compound  space group  theory  energy offset between the first and second valence bands [eV]
Ba4TiSn3Si12O36  P312  DFT-r2SCAN  0.10
SrSO4  P21/c  DFT-r2SCAN  0.00
Li3BP2O8  P-1  DFT-r2SCAN  0.00
RbAcSnS3  P21/m  r²SCAN+rVV10  0.70
FrAgS  Cmcm  r²SCAN+rVV10  0.66
chalcopyrite GaAlP2  -  DFT-r2SCAN  0.00
Rb2GeI2Cl2  I4/mmm  r²SCAN+rVV10  1.27
K5InO4  Pmmn  DFT-r2SCAN  0.00
GeSi  P-3m1  DFT-r2SCAN  0.00
KGaCl4  Pnma  r²SCAN+rVV10  0.00
Mg2Hg2OF6  Fd-3m  DFT-r2SCAN  0.00
TlCr2RhO8  P-3m1  DFT-r2SCAN  0.17
Rb3Ac(AsO4)2  P-3m1  DFT-r2SCAN  0.00
Ba2TeSe4  P21/m  r²SCAN+rVV10  0.00
In3PO4  P63  DFT-r2SCAN  0.49
CsAg2Cl3  Immm  r²SCAN+rVV10  0.37
HoErO2(CN2)  P3m1  DFT-r2SCAN  0.00
monoclinic Y2WO6  -  DFT-r2SCAN  0.00
Ca3MgBr8  R-3m  r²SCAN+rVV10  0.25
KCeAuS3  Cmcm  r²SCAN+rVV10  0.03
C11H18N4O5SZn  P-1  r²SCAN+rVV10  0.05
Rb5PaSe5  C2/m  r²SCAN+rVV10  0.00
PbSbF7  P-1  r²SCAN+rVV10  0.56
hexagonal GaTe  -  r²SCAN+rVV10  0.94